Simulation summary

| Compound | System | Method | Remark | Adsorption energy for molecular (undissociated) adsorption, negative if favorable [eV] |
|---|---|---|---|---|
| amorphous SiO$_{2}$ with 4.1×10¹⁴ OH/cm² | bis(ethylcyclopentadienyl)ruthenium adsorbed on a full inhibitor layer of (3-aminopropyl)triethoxysilane (bound by APTES + H* → SiC7H18NO2* + C2H6O; 1.4 per nm²), less one molecule per cell,, lateral cell area: 1.45 nm² | rev-vdW-DF2//r2SCAN+rVV10 | not checked against measurements; one patch of a glass that a learned potential made; the slab has a lower form | -1.08 |